Simulation summary

Ta2O5 (amorphous, OH surface density 4.7/nm²), etch step *Ta + *OH + HI(g) → *Ta-I + H2O(g) (HI turning OH into H2O), at a site with one Ta that starts bonded to O at 1.86, O at 1.90, O at 1.93, O at 1.97, O at 2.16 and O at 2.17 Å, 1.27 nm² cell
functional: r²SCAN+rVV10
remark: one patch of a glass that a learned potential made; the saddle covers only a later part of the step; the surface is metastable, as it has a lower form; charges from the smooth valence density
Bader charge on the reacting Ta in the TS: 2.94 e
Bader charge on the reacting O in the TS: -1.34 e
Bader charge on the reacting I in the TS: -0.65 e
Bader charge on the reacting H in the TS: 0.66 e